Calculated properties

zinc-blende boron nitride, H_i-C_B complex, charge +1, spin 1/2, about C3v symmetry, nucleus: B with 4 N at 1.53 to 1.57 Å, 3.0 Å from the atom with the most spin, mean of 3 alike; HSE06 hybrid DFT (remark: in a test radical the isotropic part was over 25% off the all-electron value); smallest-magnitude ¹¹B A-tensor principal component -4.07 MHz; intermediate-magnitude principal value of the ¹¹B hyperfine tensor -6.88 MHz; principal ¹¹B hyperfine coupling constant with the largest absolute value -8.09 MHz; core-polarization contribution to the ¹¹B isotropic hyperfine coupling constant 0.54 MHz